Simulation summary

Within r2SCAN+rVV10, a surface Cu atom (bonded to 9 Cu, and to N of the adsorbate; 0.1 Å above the adsorbate-free surface's top heavy atom) beside intact adsorbed SiH3(NEt2) on uncovered (111) face of copper (surface concentration Γ = 1.14 nm⁻²) is found to have a minimum Cu–Cu bond length of 2.49 angstrom, a longest Cu–Cu bond length of 2.63 angstrom and a surface–adsorbate Cu–N bond length of 2.22 angstrom.